According to PBEsol, MnPd (space group P4/mmm) (at 3 GPa) (remark: not the ground state; doubtful: the average over energy may be far from the value at the Fermi level itself, and can even change the other way) has a DOS near EF (about ±0.2 eV) of 0.519 states/eV per atom.

At the PBEsol level, W2N (space group P42/mnm) shows a DOS near EF (about ±0.2 eV) of 0.635 states/eV per atom.

According to PBEsol, orthorhombic Ag3Sn (sheared by +4.5% between the [010] and [001] axes) has a DOS near EF (about ±0.2 eV) of 0.276 states/eV per atom, a strain energy Es of 3.259 meV per atom and a shear stress τ of 1.269 GPa.

According to LDA, Mn2AlAu (space group P4/mmm, tetragonal) has a DOS near EF (about ±0.2 eV) of 0.920 states/eV per atom, an average vF of 2.510 10⁵ m/s, a spin polarisation near the Fermi level of 4.02 %, a largest atomic spin magnetic moment of 2.474 μB and a μ_orb of the most magnetic element of 0.040 μB.

According to SG4, Nb2Ru5Al (space group Pmmm, orthorhombic) has a DOS near EF (about ±0.2 eV) of 0.897 states/eV per atom.

According to PBEsol+U, DyCu3B2 (space group P6/mmm) (remark: doubtful) has a DOS near EF (about ±0.2 eV) of 0.530 states/eV per atom.

At the LDA level, Hf3NiP (space group Cmcm) shows a DOS near EF (about ±0.2 eV) of 0.511 states/eV per atom.

According to r2SCAN, Ni3Si (space group Pm-3m, cubic) (sheared by +2.4% between the [110] and [001] axes) has a DOS near EF (about ±0.2 eV) of 0.549 states/eV per atom, an average vF of 1.572 10⁵ m/s, a strain energy Es of 2.814 meV per atom and a shear stress τ of 3.598 GPa.

At the PBEsol level, TiNb5B3 (space group R3, rhombohedral) (lattice parameters set to TiNb5C3 values) shows a DOS near EF (about ±0.2 eV) of 0.600 states/eV per atom.

At the PBEsol level, CoIn (space group C2/m, monoclinic) shows a DOS near EF (about ±0.2 eV) of 1.068 states/eV per atom, a spin polarisation near the Fermi level of -57.80 % and a largest atomic spin magnetic moment of 1.098 μB.

At the r2SCAN level, Ni3Au2Zn3 (space group P-4m2) (+1.5% uniaxial strain along [001]) shows a DOS near EF (about ±0.2 eV) of 0.393 states/eV per atom, a strain energy Es of 0.934 meV per atom and an axial stress under uniaxial loading (tensile positive) of 1.508 GPa.

At the PBEsol level, Ti2IrPtNi2Ga2 (space group P-4m2, tetragonal) shows a DOS near EF (about ±0.2 eV) of 0.856 states/eV per atom.

At the HISS level, Co2B3 (space group P63/mmc, hexagonal) (lattice parameters set to Ru2B3 values) shows a DOS near EF (about ±0.2 eV) of 0.452 states/eV per atom.

At the PBEsol level, CaRu2BPb2 (space group P4/mmm, tetragonal) shows a DOS near EF (about ±0.2 eV) of 0.351 states/eV per atom, an isotropic shear modulus μ (Hill approximation) of 46.88 GPa, a Young's modulus (Voigt–Reuss–Hill average) of 122.2 GPa, an elastic constant C11 of 253.1 GPa, an elastic constant C12 of 64.25 GPa and an elastic constant C13 of 57.31 GPa.

According to MS0, Nb6AgPd3 (space group Amm2, orthorhombic) has a DOS near EF (about ±0.2 eV) of 0.782 states/eV per atom.

According to PBEsol+D3, Cu7Ag (space group P-6m2) (+1.5% biaxial strain in the (10-10) plane) has a DOS near EF (about ±0.2 eV) of 0.327 states/eV per atom.

According to HSE06, Li2Al (space group Cmcm, orthorhombic) has a DOS near EF (about ±0.2 eV) of 0.240 states/eV per atom.

According to PBEsol+SOC, Pt2SSeTe2 (space group R3m, rhombohedral) has a DOS near EF (about ±0.2 eV) of 0.523 states/eV per atom.

According to PBEsol, AgInS2 (space group P3m1, trigonal) (remark: doubtful: the average over energy may be far from the value at the Fermi level itself, and can even change the other way) has a DOS near EF (about ±0.2 eV) of 0.179 states/eV per atom.

At the PBEsol+SOC level, Co3Sn2Sb (space group P4/mmm) (remark: doubtful) shows a DOS near EF (about ±0.2 eV) of 1.169 states/eV per atom.

According to r2SCAN, Pt2ZnGe2 (space group P-3m1, trigonal) (under an applied pressure of 6 GPa) has a DOS near EF (about ±0.2 eV) of 0.375 states/eV per atom.

At the HSE06 level, Lu2CuN3 (space group Immm, orthorhombic) shows a DOS near EF (about ±0.2 eV) of 0.152 states/eV per atom.

At the HSE06 level, BaIn4As2 (space group C2/m, monoclinic) shows a DOS near EF (about ±0.2 eV) of 0.330 states/eV per atom.

At the MS1 level, In2Cu (space group P-3m1) shows a DOS near EF (about ±0.2 eV) of 0.357 states/eV per atom.

According to PBEsol, Sc5AsO4 (space group Immm, orthorhombic) has a DOS near EF (about ±0.2 eV) of 0.465 states/eV per atom, an isotropic shear modulus μ (Hill approximation) of 76.99 GPa, a Young's modulus (Voigt–Reuss–Hill average) of 196.5 GPa, a VRH Poisson's ratio of 0.276, a polycrystalline longitudinal sound velocity of 7.226 km/s and a polycrystalline shear wave velocity of 4.019 km/s.

At the PBEsol level, Co4Ag (space group R-3m) shows a DOS near EF (about ±0.2 eV) of 0.911 states/eV per atom, a spin polarisation near the Fermi level of -66.62 % and a largest atomic spin magnetic moment of 1.728 μB.

At the LDA level, Ta3Cr5 (space group Cmmm) (+3% uniaxial strain along [010]) shows a DOS near EF (about ±0.2 eV) of 0.688 states/eV per atom.

At the HSE06 level, TaCo (space group Pm-3m, cubic) (remark: not the ground state) shows a DOS near EF (about ±0.2 eV) of 0.179 states/eV per atom, a spin polarisation near the Fermi level of 24.48 % and a largest atomic spin magnetic moment of 1.851 μB.

At the MS2 level, TiPd2 (space group I4/mmm, tetragonal) (under uniaxial strain of +3% in the [100] direction, other dimensions fixed) shows a DOS near EF (about ±0.2 eV) of 0.667 states/eV per atom and an average vF of 3.404 10⁵ m/s.

According to r2SCAN, La2InSi2 (space group C2/m, monoclinic) has a DOS near EF (about ±0.2 eV) of 0.389 states/eV per atom.

According to TPSS, VRe7 (space group P4/mmm) has a DOS near EF (about ±0.2 eV) of 0.902 states/eV per atom.

According to SCAN+rVV10, RuVMo2N2 (space group Amm2, orthorhombic) has a DOS near EF (about ±0.2 eV) of 0.839 states/eV per atom.